Calculated properties

Formula, Symmetry, System, Functional, Remark, Result
orthorhombic MgPtAl, Pnma, "neutral missing Pt atom, 24-atom cell", MN12-L, -, density of states within about 0.4 eV of the Fermi level 0.345 states/eV per atom
hexagonal Hf₄GeC₂Bi, P6̄m2, "substitutional Si impurity at the Ge site, 1 in 4", vdW-DF3-opt1, -, density of states within about 0.4 eV of the Fermi level 0.425 states/eV per atom
monoclinic Pt₅P₂, C2/c, "substitutional Ni impurity at the Pt site (site 3 of 3), 3.33% Ni", PBEsol, -, density of states within about 0.4 eV of the Fermi level 0.428 states/eV per atom
orthorhombic MgCu₃O₄, Cmmm, -, r2SCAN, -, density of states within about 0.4 eV of the Fermi level 0.289 states/eV per atom; spin polarisation near the Fermi level -38.34 %; largest spin moment on one atom 0.681 μB
La2RhNi8Al, Cmmm, "neutral La vacancy, 36-atom cell", PBEsol, -, density of states within about 0.4 eV of the Fermi level 1.190 states/eV per atom
Ba3RuN3, P63/m, "neutral N vacancy, 28-atom cell", PBEsol, -, density of states within about 0.4 eV of the Fermi level 0.711 states/eV per atom
orthorhombic Co₃IrAl₂Ga₂, Pmmm, -, LDA, -, density of states within about 0.4 eV of the Fermi level 0.514 states/eV per atom; largest spin moment on one atom 0.001 μB
trigonal Pt₂Ge, P31m, -, MS2, -, density of states within about 0.4 eV of the Fermi level 0.219 states/eV per atom
tetragonal Hf₃NbCo₂, P4/mmm, -, r2SCAN, -, density of states within about 0.4 eV of the Fermi level 0.894 states/eV per atom
Ba2Pd4AuGe3, P-4m2, -, r2SCAN, -, density of states within about 0.4 eV of the Fermi level 0.497 states/eV per atom
trigonal VHfTaC₃, P3m1, "neutral Ta-on-vanadium antisite defect, 24-atom cell", MVS, -, density of states within about 0.4 eV of the Fermi level 0.291 states/eV per atom
tetragonal Sr₄Zn, I4/mmm, "substitutional Li impurity at the Zn site, 1 in 5", r2SCAN+SOC, -, density of states within about 0.4 eV of the Fermi level 1.063 states/eV per atom
hexagonal TiCr, P6₃/mmc, "substitutional Fe impurity at the Cr site, 1 in 18", SCAN+rVV10, -, density of states within about 0.4 eV of the Fermi level 1.159 states/eV per atom
cubic Fe₃Ge, Fm3̄m, "substitutional Bi impurity at the Ge site, 1 in 8", rMS-RPBEl, -, density of states within about 0.4 eV of the Fermi level 0.810 states/eV per atom; spin polarisation near the Fermi level -25.63 %; net spin moment of the cell 48.06 μB; largest spin moment on one atom 2.554 μB
tetragonal ordered Ta₀.₂Nb₀.₈, I4/m, "substitutional Mo impurity at the Ta site, 1 in 5", HSEsol, -, density of states within about 0.4 eV of the Fermi level 1.102 states/eV per atom
ThSi2-type YSi2, I41/amd, "Pt substituting for Si, 1 in 20", rev-vdW-DF2, -, density of states within about 0.4 eV of the Fermi level 0.421 states/eV per atom
Hf3ZrNi4Au2, Amm2, -, r2SCAN, -, density of states within about 0.4 eV of the Fermi level 0.595 states/eV per atom; energy of mixing from Hf2Ni2Au and Zr2Ni2Au in the P4/mbm structure 1.258 meV/atom
tetragonal Mn₂IrRhCo₂Al₂, P4̄m2, "substitutional In impurity at the Ir site, 1 in 4", PBEsol, -, density of states within about 0.4 eV of the Fermi level 0.567 states/eV per atom; spin polarisation near the Fermi level 60.50 %; net spin moment of the cell 32.27 μB; largest spin moment on one atom 3.007 μB
cubic La₆AlCrO₂, Fm3̄m, -, WC, -, density of states within about 0.4 eV of the Fermi level 0.917 states/eV per atom; spin polarisation near the Fermi level 0.69 %; largest spin moment on one atom 4.422 μB
monoclinic Hf₄Nb₂C₃N₃, P2/m, -, PBEsol, -, density of states within about 0.4 eV of the Fermi level 0.279 states/eV per atom
orthorhombic Cr₅Al, Cmmm, "substitutional Ge impurity at the Al site, 1 in 4", PBEsol, "doubtful: the moment doesn't fit the electron count, so bands are partly filled on this k-mesh", density of states within about 0.4 eV of the Fermi level 0.613 states/eV per atom; spin polarisation near the Fermi level 2.54 %; net spin moment of the cell 9.839 μB; largest spin moment on one atom 1.506 μB
trigonal Ba₃Sn₂BiO₉, P3̄m1, "neutral Bi-on-Sn antisite defect, 30-atom cell", PBEsol, -, density of states within about 0.4 eV of the Fermi level 0.085 states/eV per atom
Mg2Cu3Ge, P63/mmc, "Cd substituting for Mg, 1 in 12", SCAN+rVV10, -, density of states within about 0.4 eV of the Fermi level 0.203 states/eV per atom
rhombohedral Ti₃Ta₂Al₂C₃, R3m, "substitutional Hg impurity at the Al site (next to 6 Al, 3 Ta and 3 Ti), 1 in 8", HSE06, -, density of states within about 0.4 eV of the Fermi level 0.263 states/eV per atom
monoclinic HfNbSeTe₃, Pm, "neutral Nb-on-Te antisite defect (site 2 of 3), 24-atom cell", rVV10, -, density of states within about 0.4 eV of the Fermi level 0.519 states/eV per atom
monoclinic Mg₂CuPt₁₁Ga₂, Cm, far pair, PBEsol, -, density of states within about 0.4 eV of the Fermi level 0.641 states/eV per atom; interaction energy of the pair (negative for attraction) -0.241 eV
orthorhombic ordered W₀.₇₅Mo₀.₂₅Ge₀.₂₅Si₁.₇₅, Imm2, "substitutional Zr impurity at the W site (next to 1 Ge and 9 Si), 1 in 9", HSE06, -, density of states within about 0.4 eV of the Fermi level 0.168 states/eV per atom
tetragonal BaNbNiAs₂, I4̄m2, "substitutional P impurity at the As site, 1 in 10", PBEsol, -, density of states within about 0.4 eV of the Fermi level 0.717 states/eV per atom
tetragonal HfMoSb, I4/mmm, -, optB88-vdW, -, density of states within about 0.4 eV of the Fermi level 0.352 states/eV per atom
Mo2IrPt5, Amm2, -, revTPSS, -, density of states within about 0.4 eV of the Fermi level 0.905 states/eV per atom
fcc iridium, -, "Co substitutional, 12.5% Co", rSCAN, doubtful, density of states within about 0.4 eV of the Fermi level 0.895 states/eV per atom; net spin moment of the cell 3.36 μB; largest spin moment on one atom 2.227 μB
triclinic ordered TaWS₃.₅Te₀.₅, P1, -, rVV10, doubtful: it relaxed to a cell whose proportions differ from the given one's by over 8%, density of states within about 0.4 eV of the Fermi level 0.483 states/eV per atom